Calculated properties

An In atom (neighbours O at 2.02, 2.03, 2.09 and 2.16 Å; nearest metal In at 3.23 Å; 2.1 Å from the defect) at an O vacancy (charge +2; the missing O was bonded to 3 In; nearest metals In at 2.1 Å, In at 2.2 Å, In at 2.3 Å, In at 3.2 Å and In at 3.3 Å) in amorphous 3:1:1 indium-gallium-zinc oxide was studied in r2SCAN (remark: such values missed their lab check, which had only other elements; a learned potential made the glass), where its ¹¹⁵In quadrupole coupling C_Q (eQV_zz/h) equals 314 MHz and its EFG tensor asymmetry equals 0.68.

An In atom (bonded to 6 O at 2.05 to 2.28 Å) in amorphous InGaZnO4 quenched at 270 K/ps (defect-free, quenched sample 4) was studied in LAK on r²SCAN geometries (remark: such values missed their lab check, which had only other elements; a learned potential made the glass), where its ¹¹⁵In quadrupole coupling C_Q (eQV_zz/h) equals -242 MHz.

Within HSE06 on r²SCAN geometries, an In atom (bonded to 6 O; to 5 O without the defect; 2.64 Å from the defect) at interstitial H (charge -1; as a hydroxyl; nearest metals Ga at 2.4 Å, In at 2.6 Å, In at 2.6 Å, In at 2.6 Å and In at 2.9 Å) in amorphous 2:2:1 indium-gallium-zinc oxide (remark: such values missed their lab check, which had only other elements; a learned potential made the glass; it may ionize in a larger cell; metals trap two of the electrons, and in HSE06 such forms are almost never as stable as charge +1) is found to have a ¹¹⁵In quadrupole coupling C_Q (eQV_zz/h) of 203 MHz.

Within LAK on r²SCAN geometries, an In atom (bonded to 6 O at 2.09 to 2.22 Å) in amorphous 3:1:2 indium-gallium-zinc oxide (defect-free, quenched sample 2) (remark: such values missed their lab check, which had only other elements; a learned potential made the glass) is found to have a ¹¹⁵In quadrupole coupling C_Q (eQV_zz/h) of -142 MHz.

An In atom (neighbours O at 2.05, 2.07, 2.15, 2.21 and 2.33 Å; nearest metal In at 3.16 Å; 2.75 Å from the defect) at interstitial H (charge +1; as a hydroxyl; nearest metals Ga at 2.5 Å, Zn at 2.6 Å, In at 2.7 Å, Zn at 2.8 Å and In at 3.0 Å) in amorphous In-Ga-Zn oxide (In:Ga:Zn = 2:1:1) was studied in LAK on r²SCAN geometries (remark: such values missed their lab check, which had only other elements; a learned potential made the glass; includes a lasting rearrangement of the glass; the sign means little, as η is near 1), where its ¹¹⁵In quadrupole coupling C_Q (eQV_zz/h) equals 198 MHz and its EFG tensor asymmetry equals 0.98.

An In atom (bonded to 5 O and 1 H; to 6 O without the defect; 2.10 Å from the defect) at an O vacancy holding one H (charge +1; as H on metal; the missing O was bonded to 3 In and 1 Zn; nearest metals Zn at 1.9 Å, In at 2.1 Å, In at 2.2 Å, In at 2.4 Å and In at 3.6 Å) in amorphous In-Ga-Zn oxide (In:Ga:Zn = 4:1:1) was studied in r2SCAN (remark: such values missed their lab check, which had only other elements; a learned potential made the glass; the sign means little, as η is near 1), where its ¹¹⁵In quadrupole coupling C_Q (eQV_zz/h) equals 139 MHz and its EFG tensor asymmetry equals 1.

An In atom (bonded to 5 O; 3.86 Å from the defect) at an O vacancy holding one H (charge +1; as H on metal; the missing O was bonded to 3 In and 1 Zn; nearest metals Zn at 1.8 Å, In at 2.2 Å, In at 2.3 Å, In at 2.5 Å and In at 3.6 Å) in amorphous 5:1:3 indium-gallium-zinc oxide was studied in HSE06 on r²SCAN geometries (remark: such values missed their lab check, which had only other elements; a learned potential made the glass), where its ¹¹⁵In quadrupole coupling C_Q (eQV_zz/h) equals 195 MHz.

Within r2SCAN, an In atom (bonded to 6 O; 3.45 Å from the defect) at interstitial H (charge -1; as H on metal; nearest metals In at 1.8 Å, In at 2.1 Å, Zn at 2.5 Å, Ga at 2.5 Å and Zn at 3.2 Å) in amorphous 4:2:3 indium-gallium-zinc oxide (remark: such values missed their lab check, which had only other elements; a learned potential made the glass; usually not the lowest form at this charge; the sign means little, as η is near 1) is found to have a ¹¹⁵In quadrupole coupling C_Q (eQV_zz/h) of -194 MHz and an EFG tensor asymmetry of 0.95.

An In atom (bonded to 5 O and 1 H; to 6 O without the defect; 1.94 Å from the defect) at an O vacancy holding one H (charge +1; as H on metal; the missing O was bonded to 1 In and 2 Ga; nearest metals Ga at 2.0 Å, In at 2.0 Å, Ga at 2.4 Å, Ga at 3.5 Å and Zn at 3.5 Å) in amorphous 2:3:1 indium-gallium-zinc oxide was studied in LAK on r²SCAN geometries (remark: such values missed their lab check, which had only other elements; a learned potential made the glass), where its ¹¹⁵In quadrupole coupling C_Q (eQV_zz/h) equals 193 MHz.

Within LAK on r²SCAN geometries, an In atom (bonded to 5 O; to 6 O without the defect; 2.26 Å from the defect) at an O vacancy (charge +2; the missing O was bonded to 3 In; nearest metals In at 2.3 Å, In at 2.5 Å, In at 3.0 Å, In at 3.2 Å and In at 3.5 Å) in amorphous 10:1:1 indium-gallium-zinc oxide (remark: such values missed their lab check, which had only other elements; a learned potential made the glass) is found to have a ¹¹⁵In quadrupole coupling C_Q (eQV_zz/h) of -222 MHz.

An In atom (bonded to 5 O at 2.06 to 2.20 Å) in In2O3 in the amorphous phase (defect-free, quenched sample 3) was studied in LAK on r²SCAN geometries (remark: such values missed their lab check, which had only other elements; a learned potential made the glass; the sign means little, as η is near 1), where its ¹¹⁵In quadrupole coupling C_Q (eQV_zz/h) equals 146 MHz.

Within HSE06 on r²SCAN geometries, an In atom (bonded to 5 O; to 6 O without the defect; 2.66 Å from the defect) at interstitial H (charge +1; as a hydroxyl; nearest metals In at 2.5 Å, In at 2.7 Å, In at 2.7 Å, Zn at 2.8 Å and Zn at 3.0 Å) in amorphous 5:1:6 indium-gallium-zinc oxide (remark: such values missed their lab check, which had only other elements; a learned potential made the glass) is found to have a ¹¹⁵In quadrupole coupling C_Q (eQV_zz/h) of 339 MHz.